SrSbS2I in P21/m, (110) surface, 4.2 Å thick film by PBEsol -> conduction band minimum below the vacuum level 3.68 eV
intermetallic Ta6CrRu in I4/mmm by r²SCAN -> near-Fermi-level density of states (DOS, window half-width ≈ 0.4 eV) 0.701 states/eV per atom
ordered Sn0.125Ge0.75Si0.125 in I-4, lead replacing germanium (site 2 of 3), site fraction 1/24 by HSE06 -> calculated widest band gap in the vicinity of the Fermi level 0.469 eV, calculated energy gap between occupied and unoccupied states 0.469 eV
intermetallic AgCu2Al in Pmmn, (100) surface, 8.6 Å thick film by PBEsol+D3(BJ) -> workfunction 4.79 eV
intermetallic Mg2La3Ag in P4/mmm by HSE06 -> calculated band gap 0.00 eV
intermetallic TiBi2 in I4/mcm, (101) surface, 11.2 Å thick film by r²SCAN -> workfunction 4.08 eV
Nb2TiMoC4 (niobium titanium molybdenum carbide) in I-4m2, silver replacing molybdenum, site fraction 1/4 by HSE06 -> near-Fermi-level density of states (DOS, window half-width ≈ 0.4 eV) 0.313 states/eV per atom
intermetallic Fe2RhAu in P4/mmm, neutral iron on the rhodium site, 32 atoms per supercell by r²SCAN -> near-Fermi-level density of states (DOS, window half-width ≈ 0.4 eV) 0.617 states/eV per atom, spin polarization near the Fermi level -62.68 %
intermetallic NiCu5Al4 in Cm, (010) surface, 8.1 Å thick film by HSE06 -> near-Fermi-level density of states (DOS, window half-width ≈ 0.2 eV) 0.304 states/eV per atom
VNi3, (10-10) film, about 8 Å thick, with Cu for the outermost Ni by BEEF-vdW -> workfunction 4.87 eV
In2BSb3 in I-4m2 by GAM -> near-Fermi-level density of states (DOS, window half-width ≈ 0.2 eV) 0.109 states/eV per atom
intermetallic Sc3AuIn2 in P4/mmm, gallium replacing indium, site fraction 1/8 by r²SCAN -> length of lattice vector a 3.364 Å, unit cell dimension c 11.19 Å, average distance from the dopant site to its 14 nearest neighbors 3.230 Å, per-atom volume change ΔV/V0 -1.383 %